When hexagonal potassium platinum hydride KPtH3 (P63/mmc) is calculated with HISS, the average volume per atom is 15.1 Å³ per atom.